Computed values

ZrRhCuSn (F-43m, #216) | DFT (r2SCAN) | DOS at EF 0.21 per eV per atom
Tl4AlF7 (C2/m, #12) | DFT (r2SCAN) | non-SOC r2SCAN band gap 3.67 eV
RbLaHgS3 (Cmcm, #63) | r2SCAN + spin-orbit coupling | energy separation of the spin-split valence bands 0.00 meV | spin-splitting coefficient αVB 0.00 eV Å | CB spin splitting 0.00 meV | spin-splitting strength α in the conduction band 0.00 eV Å
MnCo3Al4 (P4/mmm) | DFT (r2SCAN) (remark: metallic, and in good metals electrons carry most of the heat) | bulk modulus divided by modulus of rigidity 1.29 | longitudinal sound velocity 6.95 km s⁻¹ | shear wave velocity 4.29 km s⁻¹ | Debye velocity 4.73 km s⁻¹ | Debye temperature (ΘD) 617 K | minimum lattice thermal conductivity κ_min 1.7 W m-1 K-1
CaLa2Al2 (Cmmm, #65) | DFT (r2SCAN) | Al–Al nearest-neighbor distance 2.64 Å | shortest La–Al bond length 3.30 Å | shortest Ca–Al bond length 3.31 Å
Cs2PbMnBr6 (P-3m1) | r2SCAN+U+rVV10 | net spin moment 0.00 μB per atom
KBa2ReO6 (P21/c, #14) | r2SCAN shifted to the HSE06 gap | index of refraction at 589 nm for light polarized 9° from the c-axis 2.16 | real part of the refractive index for E ∥ b at 589 nm 2.18 | 589 nm index of refraction with vibration direction approximately normal to (100) 2.18
MnN2Br2 (C2/m, #12) | r2SCAN+rVV10 | average QTAIM charge of Mn 1.32 e | average QTAIM charge of N -0.01 e | average QTAIM charge of Br -0.65 e